Simulation summary

* F/AlN(0001) at θ = 0.75 F per surface Al, surface F atom (bonded to Al; 0.2 Å below the adsorbate-free surface's top heavy atom; one of 3 alike) beside intact adsorbed H2O, coverage 1.00 per nm²: r2SCAN ΔSCF on r2SCAN+rVV10 geometries (remark: its lab check passed, but had no case like this; the slab has an unscreened polarization field; the slab's own field lowers the top's lines by roughly 0.55 eV against the substrate's; a bond of the surface opens) core-level F 1s binding energy (from the vacuum level of the adsorbate-free surface, calibrated to one measured line) 690.85 eV